When Fe on C's site in 4H-SiC (space group P63mc) (4H polytype, quasi-cubic (k) C site, neutral, Fe relaxed off the site, like an interstitial beside a vacancy) is calculated with r2SCAN, the d(Fe–Si) for the 3 closest Si neighboring Fe or its starting site is 2.05 Å, the spring constant for stretching between iron and each of the 3 closest silicon atoms adjacent to it or to its initial position is 16.0 eV/Å², the shortest Fe–C distance among the neighbors of Fe and of its initial site is 2.25 Å, the longitudinal spring constant between iron and its nearest carbon atom among the neighbors of its relaxed and initial positions is 2.7 eV/Å², the interatomic distance from Fe to each of its 2nd to 3rd nearest C among the neighbours of Fe and of its original site is 2.27 Å and the longitudinal force constant between Fe and each of the 2nd to 3rd nearest C atoms neighboring it or its starting site is 2.4 eV/Å².